DFT results

HSE06 on r2SCAN geometries run on amorphous indium-gallium oxide (3:1 In:Ga), In atom (bonded to 6 O; 3.50 Å from the defect) at an O vacancy holding two H (charge +2; as one H on metal and a hydroxyl; the missing O was bonded to 2 In and 2 Ga; nearest metals Ga at 1.8 Å, In at 2.4 Å, Ga at 2.4 Å, In at 2.4 Å and Ga at 3.4 Å) (remark: such values missed their lab check, which had only other elements; a learned potential made the glass) finished: quadrupole coupling C_Q of ¹¹⁵In = 106 MHz
r2SCAN-D4/SMD//B3LYP-D4 run on aqueous cleavage of the Si-O bond of Si(OH)2-O in the ring Si(OH)2O(SiH2O)3 (a cluster model of SiO2) by OH⁻ with N(CH3)4⁺, with 3 extra water molecules treated explicitly, 1 mol L⁻¹ preassembled etchant, via an associative pathway (remark: this method missed its lab check) finished: Gibbs energy of the reactant complex relative to the separated reactants (25 °C) = -23.4 kJ/mol, Gibbs energy of the first transition state relative to the separated reactants (Si-O forms and H transfer, 25 °C) = 29.3 kJ/mol, Gibbs energy of the intermediate relative to the separated reactants (adduct, 25 °C) = 1.0 kJ/mol, Gibbs energy of the second transition state relative to the separated reactants (Si-O breaks, 25 °C) = 21.3 kJ/mol, Gibbs energy of the product complex relative to the separated reactants (25 °C) = -31.8 kJ/mol
HSE06 run on HfZrO4 in Pc, C on O's site next to interstitial H, on the O site with 2 Hf + 1 Zr neighbours at a mean 2.11 Å, net spin 1 μB at charge 0 and 0 μB at charge -1, in a metastable form at charge -1 (remark: one charge is never the lowest (negative U); the host also self-traps holes; from an extrapolated curve; such barriers missed their lab check, and real ones can be far lower) finished: classical capture barrier from the configuration-coordinate curves (hole capture at charge -1) = 0.88 eV
ωB97M-V/C-PCM//B3LYP-D4 run on the aqueous reaction HCl + In(OH)2(NHInF2(H2O))(H2O) → In(OH)2(NH2)(H2O) + InF2Cl(H2O), undissociated molecules at 1 mol/L in pure water, no explicit solvent (remark: checked against only a few measurements) finished: Gibbs energy of reaction at 25 °C = -65.3 kJ/mol
TASK run on O vacancy with added F near the amorphous La2O3/amorphous SiO2 interface, depth in a-La2O3 = 2.4 Å, relative to interface 1 (remark: one site in one model; shallow levels aren't counted; includes a wider rearrangement of the stack) finished: stable charge with the Fermi level at the VBM of amorphous La2O3 = 1 e, stable charge with the Fermi level at the CBM of amorphous La2O3 = -1 e
DD-PBE0 on HSE06 geometries run on wurtzite AlN in P63mc, C on N's site next to Mg on Al's site, charge +1, spin 1/2, about C1 symmetry, nucleus: Al with 3 N at 1.86 to 1.88 Å and 1 C at 1.93 Å, 1.93 Å from the atom with the most spin (remark: this charge is never the stable one) finished: quadrupole coupling eQVzz/h of ²⁷Al = 5.61 MHz, net spin on the atom (in its Voronoi cell) = 0.006 electrons
DD-PBE0 on HSE06 geometries run on rutile SnO2 in P42/mnm, Ta on Sn's site next to Zn on Sn's site, charge 0, spin 1/2, about Cs symmetry, nucleus: Sn with 6 O at 2.01 to 2.08 Å, 4.7 Å from the atom with the most spin (remark: the isotropic part lacks core polarization) finished: isotropic ¹¹⁹Sn hyperfine coupling a = 14.7 MHz, axial ¹¹⁹Sn hyperfine coupling b (A∥ = a + 2b) = 0.33 MHz
LAK on r2SCAN geometries run on amorphous Ga-Zn oxide (Ga:Zn = 2:1), O atom (bonded to 3 Ga; 2.79 Å from the defect) (the lower in coupling of 2 such) at an O vacancy with two H 3.4 and 5.8 Å away (charge +2; as one H on metal and a hydroxyl; the missing O was bonded to 2 Ga and 1 Zn; the metals nearest to the vacant site are Ga at 1.7 Å, Ga at 2.0 Å, Zn at 2.2 Å, Ga at 3.3 Å and Zn at 3.4 Å) (remark: such values missed their lab check; a learned potential made the glass; includes a lasting rearrangement of the glass) finished: quadrupole coupling C_Q of ¹⁷O = 5.13 MHz
LAK on r2SCAN geometries run on amorphous Ga-Zn oxide (Ga:Zn = 5:1), O atom (bonded to 2 Ga and 1 Zn; 3.99 Å from the defect) at an O vacancy (charge +2; the missing O was bonded to 3 Ga and 1 Zn; nearest metals Ga at 1.9 Å, Ga at 2.3 Å, Zn at 2.5 Å, Ga at 2.8 Å and Ga at 3.0 Å) (remark: such values missed their lab check; a learned potential made the glass; includes a lasting rearrangement of the glass) finished: quadrupole coupling C_Q of ¹⁷O = 5.78 MHz
LAK on r2SCAN geometries run on F-43m CdTe containing 9.0×10²⁰ cm⁻³ of N_Te defects (6.25% of Te sites), periodic dopant array, charge state q = 0, cell fixed to the undoped r2SCAN+rVV10 lattice, no SOC (remark: not checked against measurements) finished: shift of the valence band edge on doping (aligned at the host's cores) = 0.005 eV, spectral weight kept by the valence band edge = 91 %, share of the valence band edge on N = 4.5 %, shift of the conduction band edge on doping (aligned at the host's cores) = -0.380 eV, spectral weight kept by the conduction band edge = 84 %, share of the conduction band edge on N = 4.3 %
rev-vdW-DF2 run on pristine (110) surface of rutile GeO2, ordered monolayer of the thiol C8H18S (R-SH → RS* + H*, R = octyl, H* on a surface anion) (remark: not checked against measurements; sensitive to the slab's thickness; a small difference, which magnifies errors) finished: reaction energy per added molecule (on going from 2.80 to 3.74 per nm², negative if favourable) = -1.1 eV
PBEsol on HSE06 geometries run on monoclinic zirconium oxide, Si(Zr)–Cl(O) center, charge 0, spin 1/2, on the O site with 3 Zr at a mean 2.09 Å, about C1 symmetry, nucleus: Zr with 7 O at 2.05 to 2.31 Å, 3.3 Å from the atom with the most spin (remark: not checked against measurements; this charge is never the stable one) finished: quadrupole coupling eQVzz/h of ⁹¹Zr = -21.7 MHz
rev-vdW-DF2 run on SiHCl3 adsorbed on Si-terminated tetragonal WSi2(112) precovered with 14.5 Si per nm², 1.24 nm² cell (remark: an adsorbed state may be short-lived; the search may have missed a lower arrangement of the layer) finished: longest Cl-Si bond length within the adsorbate = 2.06 Å, Si-H bond length within the adsorbate = 1.47 Å
HSE06 on r2SCAN geometries run on amorphous In-Ga-Zn-O (In:Ga:Zn = 1:4:1), Zn atom (bonded to 4 O; 3.61 Å from the defect) at interstitial H (charge +1; as a hydroxyl; nearest metals Ga at 2.3 Å, In at 2.8 Å, Ga at 3.0 Å, Zn at 3.1 Å and Ga at 3.2 Å) (remark: such values missed their lab check; a learned potential made the glass; includes a lasting rearrangement of the glass; the sign means little, as η is near 1) finished: quadrupole coupling C_Q of ⁶⁷Zn = -15.1 MHz
r2SCAN+rVV10 run on Ge(111), with one H on each top Ge atom, etch step (*Ge)SiF3 + HF(g) → *GeH + SiF4(g) (HF breaking the last Si-Ge back bond), 1.25 nm² cell finished: Si-F distance at the transition state (a bond that the reaction forms) = 1.86 Å, Ge-H distance at the transition state (a bond that the reaction forms) = 1.84 Å, F-H distance at the transition state (a bond that the reaction breaks) = 1.20 Å, Si-Ge distance at the transition state (a bond that the reaction breaks) = 2.65 Å, lower bound on the transition state's imaginary frequency = 918 cm-1
r2SCAN ΔSCF on r2SCAN+rVV10 geometries run on structurally distorted (100)-oriented cubic TaN with a bare surface, Mo atom (bonded to 5 Cl, and to N and 2 Ta of the surface) of intact adsorbed MoCl5, adsorbed at a surface density of 0.65 × 10¹⁴ per cm² (remark: its lab check passed, but had no case like this; the thin slab distorts; the surface is metastable, as it has a lower form; may be in another magnetic state; the slab is probably too thin, so it may be 0.4 eV off; its calibration, in a metal, may not carry over; less sure for a transition metal in a compound) finished: core-level Mo 3d5/2 binding energy (from the Fermi level, calibrated to one measured line) = 228.28 eV
HSE06 run on tetragonal SrTiO3 in I4/mcm, vanadium (V, which isn't a vacancy) on Ti's site, charge 0, spin 1/2, about C1 symmetry, nucleus: V with 6 O at 1.75 to 2.02 Å, part of the defect and with the most spin (remark: not checked against measurements; some of the distortion may be the host's own) finished: quadrupole coupling eQVzz/h of ⁵¹V = -5.47 MHz, field-gradient asymmetry η = 0.02
PBEsol ΔSCF on r2SCAN geometries run on tetragonal tin(II) oxide, H(i)–Na(Sn) center, charge 0, atom: Na with 4 O at 2.23 to 2.44 Å and 1 H at 2.34 Å, part of the defect (remark: such values missed their lab check, which had only other elements) finished: core-level Na 1s binding-energy shift (relative to Na on Sn's site at charge -1) = 0.29 eV
HISS run on V_O with 2 added H near the a-HfO2/a-InGaZnO4 interface, depth in a-InGaZnO4 = 2.0 Å, relative to interface 2 (remark: one site in one model; a nearby site is lower; a lower state of another sort isn't counted; a lower structure may be missing; the passivant doesn't stay bonded at the defect; not checked against measurements) finished: passivation reaction energy (negative if exothermic) exchanging atoms with H2 molecules (Fermi level at mid-gap of amorphous InGaZnO4) = -3.70 eV
RPBE//r2SCAN+rVV10 run on otherwise clean Si(001)-2×1, with its top layer of Ge, reaction SiHCl* → SiCl* + H* (decomposition of an adsorbed fragment; the group's H moves to a surface Ge atom that is two bonds from its site) bridging the two atoms of one dimer (Ge and Ge), 2.36 nm² cell (remark: not checked against measurements) finished: reaction energy = 0.34 eV
r2SCAN run on monoclinic gallia, H(i)–Va(Ga) center, Ga sublattice position coordinated by 4 O atoms, mean separation 1.84 Å, total spin magnetization 1 μB (charge state +1), 2 μB (charge state 0), metastable state of the +1 defect (remark: may be a broken-symmetry spin state; one charge is never the lowest (negative U); the spin is unsure; the carrier's state changes on the way, so the curve is extrapolated; from an extrapolated curve; such barriers missed their lab check, and real ones can be far lower) finished: classical capture barrier from the configuration-coordinate curves (electron capture at charge +1) = 1.45 eV, Marcus capture barrier (electron capture at charge +1) = 1.23 eV
HSE06//r2SCAN+rVV10 run on diamond(100)-(2×1), with one H on each dimer atom, after replacing 11.9 H per nm² by Br, reaction H(surface) + HBr(g) → Br(surface) + H2(g), 1.01 nm² cell (remark: r2SCAN+rVV10 missed its lab check on metals; a rebuilt layer, which a real surface needn't reach) finished: mean reaction energy (from zero up to this coverage) = 2.20 eV, mean reaction energy (from 7.9 per nm² up to this coverage) = 4.29 eV
rev-vdW-DF2 run on clean Si0.25Ge0.75(001) with the 2×1 reconstruction, band of the Si-P stretch of PH2 bonded to Si (mixed with the motion of the slab's own bonds; one mode per cell) at the reacting site after the step PH3(g) → PH2* + H* (at the two atoms of one dimer (bare Si and bare Si)), cell area 2.5 nm² (remark: not checked against measurements; the product may have lower forms) finished: infrared intensity (per cell, field normal to the surface) = 2.3 km/mol
LAK on r2SCAN geometries run on amorphous In-Ga-Zn-O (In:Ga:Zn = 1:3:6), O atom (bonded to 4 Zn; 2.92 Å from the defect) at an O vacancy holding two H (charge +2; as one H on metal and a hydroxyl; the missing O was bonded to 2 Ga and 1 Zn; nearest metals Ga at 1.8 Å, Ga at 1.9 Å, Zn at 2.6 Å, Zn at 3.2 Å and Ga at 3.4 Å) (remark: such values missed their lab check; a learned potential made the glass; the sign means little, as η is near 1) finished: quadrupole coupling C_Q of ¹⁷O = 2.17 MHz